We ran r2SCAN+rVV10 on the (0001) surface of Co2Pt3Ni (P-3m1) (12.9 Å film) (remark: doubtful) and found that its near-E_F spin polarization is -60.35 %.
When Ru2PdNiGe4 (Pm) is calculated with HSE12, the volume per atom is 14.5 Å^3/atom.
We ran HSE on Mg3Ir2RhIn3 intermetallic (P-62m) and found that its calculated band-gap energy is 0.00 eV.
When a 2D sheet of 1T-SnSSe (number of layers: 2) is calculated with r2SCAN+D3(BJ) (remark: doubtful), the ionisation energy is 6.68 eV.